Calculated properties

* monoclinic HfO2, Ta atom occupying a Hf lattice site adjacent to a Sn atom occupying a Hf lattice site, q = -1: r2SCAN meta-GGA (remark: such values missed their lab check) O 1s E_B(defective) − E_B(pristine) in the initial-state picture for an atom 5.5 Å from the defect centre -0.38 eV
* hexagonal TaN in #187, dissolved Cd, chemical potentials bounded by the elemental phases or spontaneous vacancy formation, competing compounds not considered: PBEsol on r2SCAN geometries (remark: the same calculation in r2SCAN missed its lab check; a structure wasn't relaxed in its final electronic state; may not be converged with the cell's size; this route is in doubt) activation energy for N-vacancy-mediated diffusion at equilibrium under Ta-rich conditions, referenced to the most stable site 10.49 eV, activation energy for N-vacancy-mediated diffusion at equilibrium under N-rich conditions, referenced to the most stable site 18.49 eV
* solid Ti(C6H6NO)2(OiPr)2 (C6H6NO has SMILES Cc1cccc([O-])n1), crystalline molecular solid, P21/c symmetry, primitive-cell Z = 8: rev-vdW-DF2 mean bond length ⟨d(Ti–O)⟩ 1.910 Å, mean bond length ⟨d(Ti–N)⟩ 2.240 Å, minimum intermolecular O–H distance 2.20 Å, shortest intermolecular carbon–carbon contact distance 3.28 Å, minimum intermolecular C–H distance 2.79 Å, minimum intermolecular Ti–C distance 4.13 Å
* CF4 adsorbed on fluorinated bixbyite Y2O3(111), with 3.1 bridging F per nm², coverage 0.52 per nm², intact: HSE06-D3//r2SCAN+rVV10 (remark: not checked against measurements) E_ads (negative for stable adsorption) -0.35 eV
* bare monoclinic WO3(001), etch step ClF3(g) → ClF (on 1 O) + 2 F (each on 1 W) (ClF3 breaking its Cl-F bond), 1.08 nm² cell: r2SCAN+rVV10 (remark: the saddle covers only part of the step; the saddle may be that of another motion) transition-state Bader charge of the reacting W atom 3.24 e, transition-state Bader charge of the reacting O atom -0.81 e, transition-state Bader charge of the reacting Cl atom 1.09 e, transition-state Bader charge of the reacting F atom -0.65 e
* α-cristobalite SiO2(101) surface with 4.9 single silanol groups per nm², N atom (in a molecule with no bond to the surface; bonded to H and 2 C; accepting an H bond from O) of intact adsorbed HNEt2, surface concentration Γ = 0.61 nm⁻²: HSE06 ΔSCF on r2SCAN+rVV10 geometries (remark: its lab check passed, but had no case like this; at best metastable, as a reacted form is lower) N 1s binding energy (referenced to the vacuum level of the adsorbate-free surface, calibrated to one measured line) 405.24 eV
* wurtzite ZnO in P63mc, interstitial Na, charge +1, no free-carrier scattering, averaged over directions: r2SCAN + T-matrix and Boltzmann transport (remark: this method missed its lab check on dopants that give free carriers; the defect's scattering is probably a little low) defect concentration n_d that lowers κ_L by 10% at 300 K 2.1e+19 per cm³, defect concentration n_d that lowers κ_L by 50% at 300 K 2.9e+20 per cm³
* 4H-SiC in #186, H at an interstitial site adjacent to a vanadium atom occupying a Si lattice site, quasi-cubic Si site, spin moment 0 μB in charge state +2 and 1 μB in charge state +1: HSE06 hybrid DFT (remark: such barriers missed their lab check, and real ones can be far lower) Marcus barrier height for electron trapping at the defect with charge +2 2.03 eV, hole capture barrier E_b (classical, CCD, initial charge state q = +1) 0.01 eV, activation barrier for capture of a hole at charge +1, Marcus model 0.01 eV
* gas-phase ion-pair formation e⁻ + YEt2(NH2) → YEt2⁺ + NH2⁻ + e⁻: B2GP-PLYP-D3(BJ)//ωB97X-D3(BJ) (remark: not checked against measurements) 0 K thermochemical limit for the reaction 8.75 eV
* Ir(CH2CHCH2)(CO)3* → Ir(CH2CCH2)(CO)3* + H* on Ir(111) already carrying 3.1 × 10¹⁴ CH2CHCH2/cm², A = 1.61 nm²: optB88-vdW//rev-vdW-DF2 (remark: the same calculation in rev-vdW-DF2 missed its lab check on clean surfaces' barriers; the barrier may be far too high, as the path may not begin at the reactant's lowest pose) transition-state energy relative to the gas-phase reactant -2.33 eV, change in transition-state energy from the clean surface, with both energies relative to the gas 0.95 eV
* a shorted capacitor of tetragonal (P42/nmc) HfO2 (100) between O-ended IrO2(100) electrodes, 8 cation planes thick, clamped to the polar phase's lattice, pseudocubic indices, fourfold axis in the plane along the polar phase's long axis, rutile IrO2 strained to fit the film, abrupt single-domain model: PBEsol on r2SCAN+rVV10 geometries (remark: not checked against measurements; the electrode is strained by up to 5.1%; the film didn't stay uniform, so its phase and any polarization are only the starting ones; an electrode reconstructed; the reference film became distorted at an interface) energy measured from that of the same MIM capacitor with a polar film -7 meV per formula unit
* Ge(001)-(2×1), bare except at the reaction site, reaction SiCl2* → SiCl* + Cl* (decomposition of an adsorbed fragment; the group's Cl moves to a surface Ge atom that is two bonds from its site) bridging the two atoms of one dimer (Ge and Ge), surface supercell of 2.56 nm²: rev-vdW-DF2//r2SCAN+rVV10 (remark: r2SCAN+rVV10 missed its lab check on barriers) E_a 0.66 eV, energy barrier of the reverse step 0.49 eV
* dissociation of adsorbed CH3OH into adsorbed CH3O and H on I-precovered Mo(110) (6.2 I atoms per nm²), A = 1.12 nm²: harmonic transition-state theory on rev-vdW-DF2 (remark: this method missed its lab check on clean surfaces' barriers) decadic logarithm of the forward rate coefficient in s⁻¹ at 200 °C 11.0, decadic logarithm of the forward rate coefficient in s⁻¹ at 300 °C 11.4, decadic logarithm of the forward rate coefficient in s⁻¹ at 400 °C 11.7, log10 of the reverse reaction rate per site in s⁻¹ at unit coverages and 300 °C -0.6
* gas-phase protolysis Ni(CH2CHCH2)Cp + CH3CH(CH3)OH → Ni(CH3CH(CH3)O)Cp + CH3CHCH2: transition-state theory with Eckart tunneling on PBE0-D3(BJ)//ωB97X-D3(BJ) (remark: the same calculation in ωB97M-V missed its lab check on rates; needs a change of spin, so may be far slower; another path, which needs no crossing of spins, may set the rate) log10 of the high-pressure-limit rate constant (cm³ molecule⁻¹ s⁻¹) for the triplet pathway at 100 °C -20.7, log10 of the high-pressure-limit rate constant (cm³ molecule⁻¹ s⁻¹) for the triplet pathway at 200 °C -19.5, log10 of the high-pressure-limit rate constant (cm³ molecule⁻¹ s⁻¹) for the triplet pathway at 300 °C -18.6, log10 of the high-pressure-limit rate constant (cm³ molecule⁻¹ s⁻¹) for the triplet pathway at 400 °C -18.0
* Ti2CN in I41/amd, Bi migration by the vacancy mechanism, an ordered alloy, on Ti's site, paired with a vacancy of Ti: PBEsol on r2SCAN geometries (remark: not checked against measurements) binding energy of the solute–vacancy pair (positive values mean binding) 0.42 eV
* dissociative electron ionisation of isolated Cr(C2H4)(CO)4 (products: Cr(C2H4)(CO)3, CO⁺, 2 e⁻): B2GP-PLYP-D3(BJ)//ωB97X-D3(BJ) (remark: not checked against measurements) 0 K thermochemical limit for the reaction 15.94 eV
* PtAl2 in Fm-3m, free-standing 0.47 nm diameter [100] nanowire, 6 atoms per repeat, as Al4Pt2: r2SCAN meta-GGA (remark: this method missed its lab check on elements' work functions) work function Φ 4.37 eV
* normal Si-Si bond with an extra H atom near the interface of SiO2 on the (001) face of Si0.5Ge0.5 strained to Si, distance from interface 1 into the Si0.5Ge0.5: 1.6 Å: HSE06 hybrid DFT (remark: one site in one model; its depth differs with its charge; not checked against measurements) passivation reaction energy E_r (products minus reactants) using H2 molecules as the reference, with the Fermi level halfway between the Si0.5Ge0.5 band edges 1.26 eV
* In-Ga-Zn oxide (amorphous, 2:3:1 metal atomic ratio), O atom (bonded to 1 In, 1 Ga and 1 Zn; 2.92 Å from the defect) at interstitial H (charge -1; as H on metal; nearest metals Zn at 1.7 Å, Zn at 2.0 Å, In at 2.4 Å, In at 2.8 Å and Ga at 3.6 Å): r2SCAN meta-GGA (remark: such values missed their lab check; a learned potential made the glass; usually not the lowest form at this charge; includes a lasting rearrangement of the glass) C_Q (e²qQ/h) of ¹⁷O 4.67 MHz, asymmetry parameter of the nuclear quadrupole interaction 0.38
* first transition state in the aqueous cleavage of the Sn-O bond of Sn(OH)3-OZn(OH)(H2O)2 (a cluster model of an oxide of In, Ga, Zn or Sn, such as IGZO or ITO) by oxalic acid, 3 further explicit waters, etchant at 1 mol/L, a path on which the metal first binds the new group; at this point: Sn-O forms: B3LYP-D4/C-PCM internuclear distance of the scissile Sn–O bond to the leaving group 2.053 Å, imag. freq. (abs. value) 53 cm⁻¹, r(Sn–O, forming) 2.923 Å, angle θ between the incipient bond and the bond to the leaving group (LG) 76 °
* a Si dangling bond (backed by two Si and one O) near the interface of HfO2 on Si(001), 0.6 Å into the Si from interface 2, the lower (001) face of Si against HfO2, total charge 0, reaction: Si• + H2O → Si-OH + H: LC-ωPBE (remark: one path at one site in one model; the released atom ends up bonded, not free; an end point may not be fully relaxed; more than one step, with one saddle converged; not checked against measurements) transition-state energy relative to the isolated neutral dangling bond and gas-phase H2O 0.89 eV
* a-In-Zn-O (cation ratio In:Zn = 2:1), In atom (bonded to 5 O at 2.12 to 2.23 Å), no defects, quench #6: r2SCAN meta-GGA (remark: such values missed their lab check, which had only other elements; a learned potential made the glass) ¹¹⁵In C_Q 119 MHz, asymmetry parameter of the nuclear quadrupole interaction 0.17
* the gas-phase dissociative electron attachment e⁻ + Zr(OMe)3(OSiMe3) → Zr(OMe)2(OSiMe3) + OCH3⁻: ωB97M-V//ωB97X-D3(BJ) (remark: not checked against measurements) 0 K thermochemical limit for the reaction 3.40 eV
* oxygen vacancy with incorporated nitrogen near the interface between amorphous HfO2 and the amorphous SiO2 beneath it, 0.3 Å into the a-HfO2 from interface 1: HSE06 hybrid DFT (remark: one site in one model; this method missed its lab check) isotropic part of the 14N hyperfine tensor at the atom with the largest spin, charge state +2 37.1 MHz
* K substituted at the Ta position in non-crystalline Ru37Ta37N26, averaged over sites: PBEsol on r2SCAN geometries (remark: not checked against measurements; a learned potential made the glass; only 1 site gave a value; sites were chosen for an easy hop of the host's atom) activation barrier for a jump into an adjacent vacant Ta site 0.29 eV, vacancy-assisted diffusion activation energy measured from the Ta self-diffusion value (difference of migration barriers, less the binding to the vacancy) -1.13 eV
* a-Ga-Zn-O (cation ratio Ga:Zn = 2:1), O atom (bonded to 2 Ga and 1 Zn; 3.71 Å from the defect) at an O vacancy (charge 0; the missing O was bonded to 2 Ga and 1 Zn; nearest metals Ga at 1.5 Å, Ga at 1.6 Å, Zn at 3.3 Å, Ga at 3.3 Å and Ga at 3.5 Å): LAK on r2SCAN geometries (remark: such values missed their lab check; a learned potential made the glass) C_Q (e²qQ/h) of ¹⁷O 4.95 MHz
* anatase TiO2(101), bare, reaction N2H4 → NHNH2* + H* (dissociative adsorption), simulation cell of area 1.16 nm²: HSE06-D3(BJ)//r2SCAN+rVV10 computed band gap of the thin slab before the reaction step (surface states included) 4.04 eV, slab HOMO energy vs. vacuum before reaction -8.58 eV, energy of the slab's lowest unoccupied state relative to the vacuum level before reaction -4.55 eV, computed E_LUMO − E_HOMO of the thin slab in the TS configuration (surface states counted) 3.26 eV, computed thin-slab E_g including surface states in the adsorbed-product state 3.01 eV
* amorphous-phase Ga2O3, Ga atom (bonded to 5 O; 3.62 Å from the defect) at an O vacancy holding two H (charge 0; as two H on metals; the missing O was bonded to 3 Ga; nearest metals Ga at 1.7 Å, Ga at 2.1 Å, Ga at 2.9 Å, Ga at 3.2 Å and Ga at 3.5 Å): r2SCAN meta-GGA (remark: such values missed their lab check; a learned potential made the glass) ⁷¹Ga QCC (C_Q) -8.9 MHz, asymmetry parameter of the nuclear quadrupole interaction 0.84
* SiH4 adsorbate on Si-terminated Mo3Si(110) bearing 5.9 I atoms nm⁻², A = 1.35 nm²: rev-vdW-DF2 net charge of the adsorbed species by Bader analysis -0.01 e, ΔΦ_ads -0.02 eV, highest harmonic vibrational frequency of the adsorbate 2180 cm⁻¹
* the reaction RuF5* → RuF4* + F* on Ru/Si-terminated CsCl-type RuSi(110) precovered with 10.3 F per nm², 0.97 nm² cell: optB88-vdW//rev-vdW-DF2 (remark: the same calculation in rev-vdW-DF2 missed its lab check on clean surfaces' barriers; the surface itself rearranges; the layer rearranges into a lower form than its reference; an adsorbed state may be short-lived; the layer has a lower arrangement that the search missed; counts from the reactant's rearranged layer; the top may be too high, as its layer is in a higher form than the reactant's; the search may have missed a lower arrangement of the layer; may include a further rebuilding of the surface; the layer is metastable; no saddle was found on the path) E_max(proposed path) − E(adsorbed reactant) 0.44 eV
* BaZrO3 perovskite with 2 Er on Zr sites and 1 oxygen vacancy per 8 f.u., lowest-total-energy arrangement found, relaxed lattice and positions, Pmm2, c ≥ b ≥ a in pseudocubic axes: PBEsol on r2SCAN+rVV10 geometries (remark: not checked against measurements) mean Born effective charge Z*_aa of Er 2.87 e, average Z*_bb(Er) 4.51 e, mean Z*_cc(Er) 4.50 e, mean Born effective charge Z*_aa of O -2.79 e, average Z*_bb(O) -2.82 e, mean Z*_cc(O) -2.84 e
* diamond cubic Si in Fd-3m, Bi on Si's site next to Te on Si's site, net spin 0 μB at charge +1 and 1 μB at charge 0: HSE06 hybrid DFT (remark: it has rearranged away from the named sites; depends on the cell's size; from an extrapolated curve; such barriers missed their lab check, and real ones can be far lower) E_b,n (classical, CC diagram, q = +1 before capture) 0.03 eV